[r²SCAN] MgO10Te2V2 [P-1, triclinic]: electron band mass = 4.40 m₀
[r2SCAN+rVV10] Cl9Nb2S4Tl5 [Immm, orthorhombic]: E_hull = 0.0 meV per atom, atomisation energy per atom = 3.73 eV atom⁻¹, density ρ = 5.37 g/cm³, formation energy with SOC = -1.211 eV atom⁻¹
[r2SCAN+rVV10] AuNaPo [Pnma, orthorhombic]: shortest Au–Po distance = 2.74 Å, shortest Na–Au distance = 3.15 Å
[r2SCAN+U shifted to the HSE06 gap] CrMnO3 [P-1, triclinic]: long-wavelength refractive index = 2.34, ε_inf = 5.50, index of refraction at 589 nm = 2.49, long-wavelength refractive-index anisotropy = 0.287, optical anisotropy Δn (589 nm) = 0.391, νd = 9.2
[r2SCAN+rVV10] Cl3IK2Pt [Amm2, orthorhombic]: volume = 30.2 A^3/atom
[r²SCAN] LaTiSi3 [P63/mmc]: ρ × λ (worst axis) = 29.9 ×10⁻¹⁶ Ω m²
[r²SCAN] Au2COSc6 [Fm-3m, cubic]: volume-specific absorption cross-section σ_abs/V of a small sphere in H₂O (400–700 nm) = 16 μm²/μm³, volume-specific absorption cross-section σ_abs/V of a small sphere in H₂O (700–1350 nm) = 7.0 μm²/μm³
[r²SCAN] Ta3W5 [P4/mmm, tetragonal]: bare intraband plasma frequency ħω_p = 6.55 eV, minimum Drude plasma frequency over polarization directions = 5.51 eV, plasmonic figure of merit −ε′/ε″ at 633 nm = 0.02, opaque-surface solar absorptance α_sol = 38 %, daylight transmittance of a 10 nm film = 20 %, width of the photon-energy range with hyperbolic dispersion = 0.00 eV